DFT results

orthorhombic CH3SiNO (Pnma, #62) was studied in r2SCAN+rVV10, where its average electron effective mass equals 1.05 m₀.